Computed values

We ran PBE0-D3(BJ)//ωB97X-D3(BJ) on the gas-phase dissociation GaMe(NMe2) → Ga(NMe2) + CH3 (remark: not checked against measurements) and found that its bond dissociation energy at 0 K is 1.14 eV.

When one In interstitial in carbon-doped oxide (SiCOH) with a methyl-to-Si ratio of 1/3 (defect charge +1, ensemble average over cells) is calculated with DD-PBE0 on r2SCAN geometries (remark: not checked against measurements; the glass is a bond-switching model), the diffusion barrier for 10 Å of travel starting at the global-minimum site is 0.57 eV.

We ran r2SCAN ΔSCF on r2SCAN+rVV10 geometries on a surface Ru atom (bonded to H, O and 9 Ru; 1.1 Å below the adsorbate-free surface's top heavy atom; one of 2 alike) beside reacted HI (split into I (on Ru) and H (on Ru)) on (2×2)-O/Ru(0001) (0.25 ML, hcp hollow) (at a coverage of 0.99/nm²) (remark: its lab check passed, but had no case like this; other products may be lower) and found that its binding energy of the Ru 3d5/2 photoemission line (zero at the Fermi level, calibrated using one measured line) is 280.08 eV, its ruthenium 3d5/2 core-electron binding energy shift (ΔCEBE) from the same level in the substrate is 0.09 eV, its ΔBE_initial(Ru 3d5/2) vs. substrate peak is 0.15 eV and its final-state term of ΔE_B(Ru 3d5/2) relative to the substrate peak is -0.06 eV.

We ran r2SCAN on substitutional Al on the Sc sublattice at the Σ3 (112)/[1-10] STGB in L1_2 Al3Sc (a single antisite in a boundary cell of area 1.64 nm²) (remark: not checked against measurements; the host has moments that may be an artifact; the cut leaves faces that lie above the crystal's plain ones) and found that its segregation energy at the free surface minus that at the interface per antisite atom (both negative if bound), for the most stable site on either fracture surface is -0.91 eV, its change in the work of separation per unit area for an antisite atom at its lowest-energy site on either of the two fracture surfaces is -0.09 J/m2 and its E_seg^FS, antisite from bulk Al3Sc to its most stable site on either fracture surface (negative = binding) is -2.63 eV.

We ran scalar-relativistic MP2 on an isolated pair of neutral Ti and V atoms (lowest electronic state found, relative to the separate atoms) (remark: not checked against measurements; less sure, as one determinant describes the pair poorly; far from CCSD(T), as second order isn't enough) and found that its interatomic potential at 1.5 Å is -3.647 eV, its interatomic potential at 1.6 Å is -3.472 eV and its interatomic potential at 1.8 Å is -4.252 eV.

When the reaction SnCl3(OCH2CF3)(g) + e⁻ → SnCl3⁺(g) + OCH2CF3(g) + 2e⁻ is calculated with r2SCAN-D4//ωB97X-D3(BJ) (remark: not checked against measurements), the 0 K thermochemical limit for the reaction is 11.68 eV.

We ran r2SCAN on the Σ19 (331)[1-10] symmetric tilt grain boundary in rock-salt MgO (remark: not checked against measurements) and found that its E_GB is 2.281 J/m2 and its volume expansion per unit grain boundary area is 0.46 Å.

When the gas-phase reaction IrCl3 + NH3 → IrCl2(NH2) + HCl is calculated with PBE0-D3(BJ) (remark: not checked against measurements; the products need a change of spin; the barrier from the reactants' complex may be much higher), the one-step activation enthalpy at 298 K relative to the separated reactants is 4.0 kJ/mol and the activation entropy ΔS‡ at 298 K and 1 bar, elementary step, referenced to the isolated reactants is -143 J/(mol K).

When CO adsorbed on fluorinated bixbyite In2O3(111), with 3.4 bridging F per nm² (coverage 0.56 per nm², intact) is calculated with r2SCAN+rVV10 (remark: not checked against measurements; a bond of the surface opens), the adsorption energy (negative if bound) is -0.52 eV.

We ran RPBE//rev-vdW-DF2 on the net ALD reaction MoF5(g) + 5/3 NH3(g) → Mo(s) + 5 HF(g) + 5/6 N2(g) (remark: this method missed its lab check, putting depositions too far uphill) and found that its reaction energy from total electronic energies is 2.01 eV, its reaction free energy ΔG(T = 200 °C, p_i = 1 bar for each gas) is -0.04 eV, its reaction free energy ΔG(T = 300 °C, p_i = 1 bar for each gas) is -0.43 eV and its reaction free energy ΔG(T = 400 °C, p_i = 1 bar for each gas) is -0.82 eV.

We ran HSE06 on the point defect F_{i} in cubic gallium arsenide (Δμ_i = 0 for all elements, relative to the elemental phases) (remark: a lower state may be missing; not checked against measurements) and found that its midgap formation energy is -1.86 eV, its thermodynamically stable charge state at E_F = E_VBM + E_g/2 is -1 e, its defect formation energy ΔH_D,q (q = +1, E_F = E_V) is -1.57 eV and its defect formation energy ΔH_D,q (q = -1, E_F = E_V) is -1.19 eV.

We ran HSE06 ΔSCF on r2SCAN+rVV10 geometries on an N atom (in C4H13N2OSn; bonded to 2 C and Sn; one of 2 alike) of the adsorbed product of the step O-Sn(NMe2)3* + H2O → O-Sn(NMe2)2(OH)* + HNMe2 (earlier: Sn(NMe2)4 binds at O-H and loses NMe2 as HNMe2) on α-cristobalite SiO2(101) with 4.9 single silanols per nm² (coverage 0.61 per nm²) (remark: its lab check passed, but had no case like this; the product may have lower forms) and found that its nitrogen 1s ionisation energy referred to the adsorbate-free surface's vacuum level after calibration against a single measured line is 404.27 eV.

When a Zn atom (bonded to 4 O; 3.40 Å from the defect) at an O vacancy (charge +2; the missing O was bonded to 4 In and 1 Zn; nearest metals Zn at 2.2 Å, In at 2.5 Å, In at 2.6 Å, In at 2.7 Å and In at 2.8 Å) in amorphous In-Zn oxide (In:Zn = 5:1) is calculated with HSE06 on r2SCAN geometries (remark: such values missed their lab check; a learned potential made the glass), the ⁶⁷Zn quadrupolar coupling constant C_Q is -24.4 MHz.

When Y2Rh3Sn5 (Cmc21, #36) (crystal structure from r2SCAN, cell edges a, c, b in order of increasing length) is calculated with r2SCAN + SOC + Boltzmann transport with a constant relaxation time (remark: the same calculation in r2SCAN missed its lab check on Hall coefficients for a constant mean free path; so anisotropic that a polycrystal's value can lie far from the mean), the low-field ordinary Hall constant at 295 K for a field applied along the a direction (positive if hole-like) is 7.80 ×10⁻¹⁰ m³/C, the ordinary low-field Hall coefficient R_H for B ∥ b at 295 K (negative for electrons) is 3.42 ×10⁻¹⁰ m³/C, the low-field ordinary Hall coefficient R_H at 295 K for B ∥ c is 6.02 ×10⁻¹⁰ m³/C and the ordinary R_H at 295 K (low-field limit, directional average, negative if electron-like) is 5.75 ×10⁻¹⁰ m³/C.

We ran r2SCAN+rVV10//rev-vdW-DF2 on the reaction cyclo[CCCHCHCHCH]* → CCHCHCHCHC* on Ru/Si-terminated CsCl-type RuSi(110) (remark: not checked against measurements) and found that its ΔE of reaction with adsorbates at infinite separation is 0.49 eV.

We ran binary-encounter-Bethe (BEB) theory on Hartree-Fock orbitals with an ωB97M-V threshold on gaseous InMe(OH)2 (name: dihydroxo(methyl)indium) (remark: not checked against measurements) and found that its total EI cross section (12 eV) is 0.151 Å², its total EI cross section (15 eV) is 0.916 Å², its total EI cross section (20 eV) is 2.93 Å², its total EI cross section (30 eV) is 5.97 Å², its total EI cross section (50 eV) is 9.02 Å² and its total EI cross section (70 eV) is 10.0 Å².

We ran DD-r2SCAN + one-dimensional multiphonon theory with HSE06 coupling on the point defect O_{i} in hexagonal gallium nitride (net spin moment: 1 μB for charge +1, 0 μB for charge 0) (remark: the same atoms are lower as another defect; from an extrapolated curve; such values missed their lab check badly, and real capture can be far faster) and found that its direct NMP hole capture cross section, 300 K, charge state 0 is 5.7e-15 cm².

When a neutral F atom interacting with a neutral Ca atom in vacuum (zero of energy at infinitely separated atoms, lowest electronic state obtained) is calculated with scalar-relativistic LDA (remark: not checked against measurements), the interatomic potential at 0.9 Å is 47.13 eV, the interatomic potential at 1 Å is 28.23 eV, the interatomic potential at 1.1 Å is 16.43 eV, the interatomic potential at 1.2 Å is 8.352 eV, the interatomic potential at 1.3 Å is 2.659 eV and the interatomic potential at 1.4 Å is -1.244 eV.

We ran r2SCAN-D4//ωB97X-D3(BJ) on gaseous CH2OMe (name: methoxymethyl radical) and found that its IP_ad is 7.17 eV.

We ran r2SCAN on a Zn atom (bonded to 4 O; 3.87 Å from the defect) at an O vacancy holding two H (charge +2; as one H on metal and a hydroxyl; the missing O was bonded to 2 In and 2 Zn; nearest metals Zn at 1.9 Å, In at 2.0 Å, In at 2.3 Å, Zn at 3.0 Å and Zn at 3.5 Å) in a-InZnO (In:Zn = 1:2) (remark: such values missed their lab check; a learned potential made the glass) and found that its ⁶⁷Zn quadrupolar coupling constant C_Q is -6.9 MHz and its asymmetry parameter η of the electric field gradient tensor is 0.81.

We ran r2SCAN on substitutional Ru at the Al site of the Σ5 (310)[001] symmetric tilt grain boundary in CsCl-type NiAl (areal solute density 1/0.78 nm⁻²) (remark: not checked against measurements; the host has moments that may be an artifact) and found that its ΔW_sep per solute atom (Rice-Wang), as-cleaved solute site, negative for embrittlement is 0.59 eV, its work of separation with solute minus that without, per area (solute not moved to another surface site after cleavage) is 0.12 J/m2 and its energy to transfer the solute from a substitutional site in bulk NiAl to the free-surface site where cleavage leaves it is -0.06 eV.

We ran HSE06 (partly with r2SCAN force constants) + T-matrix and Boltzmann transport on Pt on Sn's site in rutile SnO2 (P42/mnm) (neutral, 1e20 defects/cm³, averaged over directions) (remark: the same calculation in r2SCAN missed its lab check) and found that its relative decrease in lattice thermal conductivity κ_L at 300 K is 11 % and its defect contribution to the thermal resistivity at 300 K is 2.5 m K/kW.

When interstitial Ru in monoclinic HfO2 (P21/c) (net spin 1 μB at charge +1 and 0 μB at charge 0) is calculated with r2SCAN (remark: such values missed their lab check), the full width at half maximum of the emission band at 0 K for electron capture at charge +1 is 0.44 eV.

We ran PBE0-D3(BJ)//ωB97X-D3(BJ) on the gas-phase dissociative electron attachment e⁻ + AsH2(OiPr) → AsH2⁻ + OiPr (remark: not checked against measurements) and found that its 0 K thermochemical limit for the reaction is 1.55 eV.

We ran r2SCAN+rVV10 on P42/nmc-phase Hf0.5Zr0.5O2 with 6.25% Y and 6.25% Gd cation substitution, compensated by vacancies on 3.12% of the O sites (0 GPa, Hf14Zr14Y2Gd2O62 quasirandom supercell, single configuration) (remark: the tetragonal cell is distorted, and is tetragonal only on average; nearer to cubic than to tetragonal) and found that its density (ρ) is 8.098 g cm⁻³ and its effective polar optical phonon frequency is 257 1/cm.

We ran r2SCAN on (111) cleavage of ruthenium aluminide (RuAl) (Pm-3m, #221) (remark: this method missed its lab check; r2SCAN probably overstates the clean faces' magnetism; leaves out plastic flow and lattice trapping) and found that its Griffith fracture toughness K_Ic is 1.36 MPa m^0.5.

When *Ti(CH3)Cl3 → *Ti(CH3)Cl2 + *Cl on C54-TiSi2(111) (Si-terminated) is calculated with rev-vdW-DF2 (remark: this method missed its lab check), the energy barrier for the surface reaction from the adsorbed initial state is 0.78 eV and the E_TS − E(gas-phase reactant) is -0.32 eV.

We ran HSE06 on the H_{i}–C_{O} pair in m-zirconia (global-minimum configuration found for each charge state) (remark: not checked against measurements) and found that its shift of the defect formation energy on -1.5% hydrostatic volume change, q = +3, Fermi level pinned at the valence band maximum is 196 meV, its shift of the defect formation energy on +1.5% hydrostatic volume change, q = +3, Fermi level pinned at the valence band maximum is -191 meV, its strain-induced shift in formation energy under -2% in-plane biaxial strain on (001), q = +3, E_F = E_VBM is -232 meV, its strain-induced shift in formation energy under +2% in-plane biaxial strain on (001), q = +3, E_F = E_VBM is -57 meV, its change in defect formation energy at -1% strain under uniaxial stress along [100], charge state +3, Fermi level at the VBM is 63 meV and its change in defect formation energy at +1% strain under uniaxial stress along [100], charge state +3, Fermi level at the VBM is -57 meV.

We ran PBEsol on F on O's site in a stack of amorphous HfO2 and amorphous SiO2 between TiN(001) electrodes with 1.7 more O per nm² (2.1 Å from the electrode's outer plane at interface 2 (with the amorphous SiO2), at a site bonded to 1 Si + 1 Ti, 8.6×10¹³ per cm²) (remark: one site in one model) and found that its electron transfer to the electrode from the defect (QTAIM/Bader), number of electrons is 0.41 and its q_B(F), the net Bader charge is -0.87 e.

When Ag at the fcc Cu Σ7(111) twist grain boundary (areal solute density 1/1.16 nm⁻²) is calculated with r2SCAN (remark: this method missed its lab check), the energy change on moving the solute from a substitutional site in bulk Cu to the most stable segregation site is -0.18 eV.

We ran r2SCAN on the jump of one host Si atom into a neighboring Si vacancy in PtSi (Pnma) (3.56 Å jump with fractional vector 0.14, -0.5, -0.5) (remark: not checked against measurements; the crystal distorts easily, so it may depend on the cell) and found that its saddle-point energy relative to the initial state is 1.46 eV.

When gaseous TaEtCl (name: chloro(ethyl)tantalum) is calculated with PBE0-D3(BJ)//ωB97X-D3(BJ) (remark: not checked against measurements; a ground state's spin is unsure), the vertical IE is 7.11 eV, the adiabatic ionisation potential (AIP) for forming the rearranged cation is 6.79 eV, the EA_v is 0.77 eV, the adiabatic electron affinity EA_ad is 0.71 eV and the vertical photodetachment energy of the anion is 1.06 eV.